We ran HSE06 on r²SCAN+rVV10 geometries on polar orthorhombic (Pca21) Hf0.5Zr0.5O2 with Ga on 6.25% of the cation sites and compensating vacancies on 1.56% of the O sites ((001) film at -1% biaxial strain, one quasi-random Hf15Zr15Ga2O63 cell) (remark: not checked against measurements) and found that its computed band gap (counting any defect levels) is 5.2 eV.

When polar orthorhombic (Pca21) Hf0.5Zr0.5O2 ((111) film at 0% biaxial strain, one quasi-random Hf16Zr16O64 cell) is calculated with HSE06 on r²SCAN+rVV10 geometries (remark: not checked against measurements), the computed band gap is 5.7 eV.

When tetragonal (P42/nmc) HfO2:Sc with Sc at a cation-site fraction of 6.25% and compensating V_O at an O-site fraction of 1.56% (polar-phase (111) in-plane lattice, ε∥ = +3%, this phase in its lowest-energy epitaxial orientation, single quasirandom Hf30Sc2O63 supercell) is calculated with HSE06 on r²SCAN+rVV10 geometries (remark: not checked against measurements; the tetragonal cell is distorted, and is tetragonal only on average), the computed band gap (counting any defect levels) is 5.6 eV.

When a 180° wall with an (010) wall plane in the polar o-phase (Pca2_1) of Hf0.5Zr0.5O2 (with the tetragonal pattern reversed and the polar layers in register, which is locally Pbca, cations ordered in planes that alternate along c) is calculated with HSE06 on r²SCAN+rVV10 geometries (remark: not checked against measurements), the computed band gap (of a single domain, on the supercell's k-mesh) is 5.6 eV, the computed band gap (with the walls, on the supercell's k-mesh) is 5.6 eV, the valence band edge relative to a single domain's is -0.01 eV and the conduction band edge relative to a single domain's is -0.06 eV.

We ran r²SCAN+rVV10 on hexagonal wurtzite AlN with a cation-site Mg fraction of 8.33% and an anion-site O fraction of 8.33% (zero stress, one Al44Mg4N44O4 special quasirandom structure (SQS)) (remark: the same calculation in HSE06 missed its lab check) and found that its computed band gap (counting any defect levels) is 4.4 eV.

When Pca2₁ HfO2 with 3.12% Ca on cation sites, compensated by vacancies on 1.56% of O sites ((001) film, +1% biaxial strain, one Hf31CaO63 SQS) is calculated with r²SCAN (remark: not checked against measurements), the computed band gap (counting any defect levels) is 4.1 eV.

When Pca2₁ HfO2 with 3.12% Mg on cation sites, compensated by vacancies on 1.56% of O sites (film orientation (001), biaxial strain -3%, one Hf31MgO63 SQS, switching path: uniform, polar ↔ spacer layer swap) is calculated with HSE06 on r²SCAN+rVV10 geometries, the computed band gap (at the transition state) is 5.6 eV.

When tetragonal HfO2 in P42/nmc with Ce on 12.5% of cation sites, dopants filling adjacent cation planes in sequence, normal to b of the polar phase (Hf28Ce4O64 supercell, cell shape and volume relaxed to zero stress) is calculated with HSE06 on r²SCAN+rVV10 geometries (remark: not checked against measurements), the computed band gap (counting any defect levels) is 4.1 eV.

We ran HSE06 on r²SCAN+rVV10 geometries on ferroelectric Pca21-phase Hf0.5Zr0.5O2 with uncompensated V_O (1.56% of O sites) (no applied stress, one quasirandom Hf16Zr16O63 supercell, single-domain homogeneous reversal, Pbcm-mediated, O crossing from one side of the cation planes to the other) and found that its computed band gap (at the transition state) is 2.8 eV.

We ran HSE06 on r²SCAN+rVV10 geometries on Al,Ta-codoped polar orthorhombic ZrO2 (Pca2₁) with 3.12% Al and 3.12% Ta on the cation sites (0 GPa, one Zr30AlTaO64 quasirandom supercell, lowest of the unconstrained ferroelectric switching paths found, 32 formula units) and found that its computed band gap (at the transition state) is 5.5 eV.

When NaCl-type GaN with 4.17% Ca and 4.17% Hf substitution on the cation sublattice (zero stress, one Ga44Ca2Hf2N48 special quasirandom structure (SQS)) is calculated with DFT-LDA (remark: the same calculation in HSE06 missed its lab check), the computed band gap (counting any defect levels) is 0.6 eV.

We ran HSE06 on r²SCAN+rVV10 geometries on w-GaN:Lu with Lu at 8.33% of cation sites ((0001) layer, -1% biaxial strain, one quasi-random Ga44Lu4N48 structure, lowest polarization-inversion path found with no constraint on the path, 48 formula units) and found that its computed band gap (at the transition state) is 3.2 eV.